Calculations on AgIn5S8 (space group C2) with r2SCAN+rVV10 yield an elastic constant C11 of 61.2 GPa, an elastic constant C12 of 29.8 GPa, an elastic constant C13 of 12.9 GPa, an elastic constant C22 of 47.7 GPa, an elastic constant C23 of 29.9 GPa and an elastic constant C33 of 60.4 GPa.
With r²SCAN, we obtain for Y2Pd2Al (space group C2/c) an ε_2 at 0.5 eV excluding the intraband (Drude) term of 80, an ε_2 at 0.75 eV excluding the intraband (Drude) term of 57, an ε_2 at 1 eV excluding the intraband (Drude) term of 44, an ε_2 at 1.25 eV excluding the intraband (Drude) term of 34, an ε_2 at 1.5 eV excluding the intraband (Drude) term of 25 and an ε_2 at 2 eV excluding the intraband (Drude) term of 13.
Calculations on CuPdOSe (space group P4/nmm) with r²SCAN yield a magnetic moment per atom of 0.0 μ_B/atom.
Calculations on Y3Zn2Al7 (space group R-3m) with r²SCAN yield an Y 4d orbital occupancy per atom of 2.3, a mean energy of the filled yttrium 4d states measured from the Fermi level of -2.15 eV, a Zn 3d orbital occupancy per atom of 9.9, a mean energy of the filled zinc 3d states measured from the Fermi level of -8.26 eV, an Al 3p orbital occupancy per atom of 2.4 and a mean energy of the filled aluminum 3p states measured from the Fermi level of -3.69 eV.
Calculations on Cr2RhN (space group R3m) with r²SCAN yield a volume of 11 Å³/atom.
With r²SCAN, we obtain for Mn3Pd3Au2 (space group Cmmm) an average Bader volume per Mn atom of 11.3 Å³, an average Bader volume per Pd atom of 16.9 Å³ and an average Bader volume per Au atom of 19.6 Å³.
With r2SCAN+rVV10, we obtain for NaTlCl2 (space group R-3m) a conduction-band effective mass parallel to the ab plane of 0.58 m_0 and an electron effective mass along the c axis of 0.67 m_0.
With r²SCAN, we obtain for Ti5MoPt2 (space group I4/mmm) a bulk modulus K of 171 GPa.
With r²SCAN, we obtain for Y5Ga2Bi (space group I4/mcm) an absolute value of the nuclear quadrupole coupling constant of bismuth of 117 MHz and a highest ν_NQR(Bi) of 19.4 MHz.
Calculations on Li2CuRhF8 (space group Cmmm) with HSE yield a calculated min. direct gap of 1.92 eV.
Calculations on C14H14FeO7 (space group P21) with r2SCAN+rVV10 yield an O 2p orbital occupancy per atom of 4.4 and an occupied O 2p band centre relative to the VBM of -4.56 eV.
Calculations on BaAuSn (space group Imm2) with r²SCAN yield an abs. cross section per particle volume (small sphere in water, 400–700 nm) of 15 μm²/μm³ and an abs. cross section per particle volume (small sphere in water, 700–1350 nm) of 4.4 μm²/μm³.
With r²SCAN, we obtain for WMoCr (space group P3m1) a bulk modulus K of 267 GPa.
Calculations on MgCu5Al7 (space group Imm2) with r²SCAN yield a shear modulus of 58.4 GPa, a Young's modulus (Y) of 150 GPa, a Poisson ratio (ν) of 0.28, a ρ_calc of 4.74 g cm⁻³, a hydrostatic bulk modulus of 113 GPa and a universal elastic anisotropy (A_U) of 0.04.
With r²SCAN, we obtain for BaMgSi (space group P4/nmm) an ε_2 at 0.5 eV excluding the intraband (Drude) term of 8.7, an ε_2 at 0.75 eV excluding the intraband (Drude) term of 4.4, an ε_2 at 1 eV excluding the intraband (Drude) term of 4.2, an ε_2 at 1.25 eV excluding the intraband (Drude) term of 4.3, an ε_2 at 1.5 eV excluding the intraband (Drude) term of 5.8 and an ε_2 at 2 eV excluding the intraband (Drude) term of 20.
Calculations on Li4RhPdTl2 (space group P-4m2) with r²SCAN yield an ε_2 at 0.5 eV excluding the intraband (Drude) term of 69, an ε_2 at 0.75 eV excluding the intraband (Drude) term of 51, an ε_2 at 1 eV excluding the intraband (Drude) term of 36, an ε_2 at 1.25 eV excluding the intraband (Drude) term of 14, an ε_2 at 1.5 eV excluding the intraband (Drude) term of 11 and an ε_2 at 2 eV excluding the intraband (Drude) term of 8.8.
With r²SCAN, we obtain for Ba2PdAu3In4 (space group P-4m2) a shortest Au–In bond length of 2.73 Å, a shortest Pd–In bond length of 2.73 Å and a shortest Ba–Pd bond length of 3.60 Å.
Calculations on Cs3Sb2I6Br3 (space group P-3m1) with r2SCAN+rVV10 yield an average Bader volume per Cs atom of 41.8 Å³, an average Bader volume per Sb atom of 21.9 Å³, an average Bader volume per I atom of 49.8 Å³ and an average Bader volume per Br atom of 40.4 Å³.
Calculations on Ti2NiPt2CuZn2 (space group P-4m2) with r²SCAN yield a Ni-projected spin moment magnitude from a calculation with spin-orbit coupling of 0.63 μB.
Calculations on SrLaAg10 (space group Pmmm) with r²SCAN yield an unscreened plasma energy of the conduction electrons of 4.63 eV, a minimum unscreened plasma energy over polarizations of 3.42 eV, a lowest volume plasmon energy E_p of 7.94 eV, a plasmonic quality factor −ε_1/ε_2 at 633 nm of 1.2, an opaque-surface solar absorptance α_sol of 26 % and a daylight transmittance of a 10 nm film of 44 %.
With r²SCAN, we obtain for Tl2AlPu3O12 (space group C2/m) a calculated band-gap energy of 1.0 eV.
Calculations on Na5H29I2O24 (space group P-1) with r2SCAN+rVV10 yield an energy above hull (E_hull) of 26 meV/atom, an E_coh of 3.49 eV/atom, a ρ_calc of 2.30 g cm⁻³ and a formation energy with SOC of -1.078 eV/atom.
With r²SCAN, we obtain for Pd3CuAl2 (space group P4/mmm) a reflectivity at 450 nm of 44 %, a reflectivity at 550 nm of 59 %, a reflectivity at 633 nm of 68 % and a reflectivity at 650 nm of 69 %.
With r²SCAN, we obtain for Ca2YGa4 (space group Immm) a real part of the dielectric constant at a wavelength of 633 nm of 1.6 and an imaginary part of the dielectric function at 633 nm of 21.